Computed values

Compound; Case; Functional; Remark; Kinetic energy of the slab (at 0.1 fs) [eV]; Kinetic energy of the slab (at 1 fs) [eV]; Kinetic energy of the slab (at 2 fs) [eV]; Kinetic energy of the slab (at 2.9 fs) [eV]; Kinetic energy of the slab (at 3.9 fs) [eV]; Kinetic energy of the slab (at 4.6 fs) [eV]
surface obtained by adding 10.2 Cl atoms per nm² to pristine Si(100) with tilted dimers in p(2×2) order; one impact of a neutral 25 eV H atom, normal incidence at 0 K, aimed 0.1 Å off the highest Si, the path missing an Cl 1.0 Å above the top by 1.85 Å and a top-level Si by 0.10 Å, z measured downward from the host's highest atom, negative above it; r2SCAN molecular dynamics; "the pseudopotentials make the closest collision's repulsion too low; one trajectory, not a mean"; 0.00; 0.00; 0.00; 0.00; 0.04; 0.93